DFT results

- Nb2O5 in non-crystalline form, reaction Nb-O + H2O → Nb-OH + H-O of one molecule with one Nb-O bond, at one 3.99 Å bond picked for a low transition state, with the attacked Nb bonded to 6 O, and the leaving O to 2 Nb at angles of 55° and 167° to the bond, before the molecule comes: r2SCAN+rVV10 (remark: a learned potential made the glass) Bader charge on the attacked Nb atom 2.81 e, net Bader charge on the departing O -1.05 e